First-principles data

[r2SCAN] ZrO2 (Pca21), interstitial K (remark: this charge state isn't settled): distance from the K atom to its nearest neighbour, O (charge -3) = 2.35 Å
[HSE06] B-Ta2O5 (C2/c), K_i (remark: this charge state isn't settled): distance from the K atom to its nearest neighbour, O (charge -1) = 2.24 Å
[r2SCAN] ZnInGaO4 (R3m), K on Zn's site: distance from the K atom to its nearest neighbour, O (charge 0) = 2.28 Å, displacement of the K atom from the lattice site (charge 0) = 0.10 Å, distance from the K atom to its nearest neighbour, O (charge -1) = 2.28 Å, displacement of the K atom from the lattice site (charge -1) = 0.10 Å
[DD-RSH-CAM] monoclinic HfO2 (P21/c), interstitial K: distance from the K atom to its nearest neighbour, O (charge +1) = 2.21 Å, distance from the K atom to its nearest neighbour, O (charge 0) = 2.24 Å